At the LAK on r2SCAN geometries level, an O atom (bonded to 1 In and 3 Zn; 2.98 Å from the defect) at an O vacancy holding two H (charge +2; as one H on metal and a hydroxyl; the missing O was bonded to 1 Ga and 2 Zn; nearest metals Ga at 1.9 Å, Zn at 2.0 Å, Zn at 2.5 Å, Ga at 3.3 Å and Zn at 3.4 Å) in amorphous oxide with a metal composition of In:Ga:Zn = 1:1:2 (remark: such values missed their lab check; a learned potential made the glass; the sign means little, as η is near 1) shows a ¹⁷O NMR quadrupolar coupling parameter C_Q of -1.99 MHz. At the HSE06 level, Fe_Ti in anatase (TiO2) (N↑ − N↓ equivalent to 4 μB at q = +2 and 3 μB at q = +1) (remark: the same atoms are lower as another defect; the spin is unsure; the carrier changes its orbital on the way; the host also self-traps holes; such barriers missed their lab check, and real ones can be far lower) shows a nonradiative hole capture barrier in the Marcus approximation, charge state +1 before capture of 0.03 eV. At the r2SCAN+rVV10 level, polar orthorhombic (Pca21) HfO2 with Y on 6.25% of the cation sites and compensating vacancies on 1.56% of the O sites (clamped to the polar phase's (111) plane at +2% biaxial strain, in its own lowest orientation, one quasi-random Hf30Y2O63 cell) shows an effective number of nearest neighbors of Y of 6.3, a d_mean(Y), bond length of 2.271 angstrom, an effective number of nearest neighbors of Hf of 6.6, a d_mean(Hf), bond length of 2.138 angstrom, an effective number of nearest neighbors of O of 3.3 and a d_mean(O), bond length of 2.143 angstrom. According to r2SCAN ΔSCF on r2SCAN+rVV10 geometries, a surface Al atom (bonded to 6 Ni and 4 Al, and to Cl and W of the adsorbate; 0.1 Å above the adsorbate-free surface's top heavy atom) beside intact adsorbed WCl6 on bare NiAl (110) substrate (surface concentration Γ = 1.08 nm⁻²) (remark: its lab check passed, but had no case like this; partly dissociated, with a bond stretched by over 18%; may be in another magnetic state; at best metastable, as a reacted form is lower) has an Al 2p3/2 chemical shift referenced to the substrate's own Al 2p3/2 line of 0.39 eV, an initial-state contribution to the substrate-referenced aluminum 2p3/2 binding-energy shift of 0.45 eV and a core-hole screening contribution to the Al 2p3/2 BE shift relative to the substrate signal of -0.06 eV. At the RPBE on r2SCAN geometries level, palladium diffusing by the vacancy mechanism in tetragonal N3 Nb4 [I4/mmm] (substitutional on the Nb site, paired with V_Nb) (remark: not checked against measurements) shows a binding energy of the solute–vacancy pair (positive values mean binding) of 0.40 eV. According to r²SCAN, the polar Pca2₁ phase of ZrO2 with 6.25 cat.% Y and 6.25 cat.% Nb (film orientation (001), biaxial strain +2%, one Zr28Y2Nb2O64 SQS, switching path: uniform, via Pbcm, oxygen through the cation planes) (remark: the same calculation in r2SCAN+rVV10 missed its lab check; real films switch at far lower fields) has an intrinsic switching field from the maximum slope of the energy path, forward of 14.6 MV/cm and a theoretical intrinsic coercivity from the steepest slope of the polarization-reversal path, backward of 14.5 MV/cm. At the r2SCAN ΔSCF level, F on C's site next to Ge on Si's site in 4H-SiC [P63mc] (4H polytype, charge +1, on the C site with 4 Si at 1.89 Å and the Si site with 4 C at 1.89 to 1.90 Å, atom: C with 3 Si at 1.88 to 1.91 Å and 1 Ge at 2.05 Å, 2.0 Å from the defect) (remark: such values missed their lab check) shows a C 1s binding energy shift with respect to the corresponding site in the pristine bulk of 0.48 eV, a C 1s BE shift referenced to the mean over C sites in the pristine host of 0.51 eV, an initial-state C 1s binding-energy shift with respect to the corresponding site in the pristine crystal of 0.73 eV and a final-state relaxation contribution to the C 1s BE shift from the perfect-lattice value at the same site of -0.25 eV. According to PBEsol on rescaled r2SCAN geometries, an added fluorine atom in amorphous Ta50N32O18 (single cell, most stable site, neighbours Ta 2.05, Ta 2.08, O 2.69 Å, no ZPE) (remark: not checked against measurements; a site's energy may be too low, if the glass itself settled; a cell of the glass isn't fully settled; a most stable site has a host atom moved to another place, and a lower one may have been missed; a learned potential made the glass) has an energy of solution per solute atom at the most favorable site with respect to gas-phase F2 of -4.30 eV. At the HSE06 level, Ta_i in Al1 N1 (remark: a lower state may be missing; spin-orbit coupling matters here, and is left out; less sure for a partly filled d or f shell; a charge may not be stable; the host's gap may be too narrow; this method missed its lab check) shows an E(−/2−) - E_VBM of 5.55 eV and an E_CBM - E(−/2−) of 0.05 eV. According to r2SCAN with a full core hole, an O atom (of a hydroxyl; neighbours Zn at 2.13 Å (which has 5 O), In at 2.17 Å (6 O), In at 2.27 Å (6 O); H at 0.978 Å; 0.98 Å from the defect) at interstitial H (charge +1; as a hydroxyl; nearest metals Zn at 2.4 Å, In at 2.5 Å, Zn at 2.5 Å, In at 2.9 Å and Zn at 3.1 Å) in a-InZnO (In:Zn = 2:1) (1 eV smearing, energy calibration from the experimental ZnO peak position) (remark: such values missed their lab check; a learned potential made the glass) has an O K-edge absorption onset at a cross section of 0.25 Mb of 533.52 eV, a centroid energy of the O K-edge absorption spectrum between 528 and 548 eV of 539.32 eV, an O K-edge NEXAFS peak position (1st of 3) of 536.6 eV, an E_peak (O K-edge XAS, 2nd of 3 peaks) of 538.5 eV and an energy position of peak 3 of 3 in the O K-edge absorption spectrum of 543.7 eV. According to HSE06 on r2SCAN geometries, an O atom (neighbours Ga at 1.81 Å (which has 4 O), Ga at 1.83 Å (4 O), In at 2.26 Å (3 O); 2.77 Å from the defect) at an O vacancy with one H 2.5 Å away (charge -1; as H on metal; the missing O was bonded to 4 In; the metals nearest to the vacant site are In at 1.9 Å, In at 2.0 Å, In at 2.5 Å, In at 2.7 Å and Ga at 3.6 Å) in amorphous InGaZnO4 of low density (5.53 g/cm³) (remark: such values missed their lab check; a learned potential made the glass; metals trap two of the electrons, and in HSE06 such forms are almost never as stable as charge +1; includes a lasting rearrangement of the glass) has a ¹⁷O NMR quadrupolar coupling parameter C_Q of 5.93 MHz and an asymmetry parameter of the nuclear quadrupole interaction of 0.42. According to r²SCAN, the substitutional-interstitial Al-O pair (Al on the Ru site) in hexagonal Ru [P63/mmc] (supercell of 96 sites, pair distance 2.90 Å, 3 shared host neighbours, O with 4 neighbouring Ru) has an excess relaxation volume of the pair over the two separated defects combined of 0.1 Å3, a max. displacement of a matrix atom of 0.41 angstrom, a partial charge on aluminum from Bader analysis of 1.96 e, a minimum Al-Ru distance of 2.61 angstrom, a displacement of Al from the ideal lattice site of 0.08 angstrom and a partial charge on oxygen from Bader analysis of -0.96 e.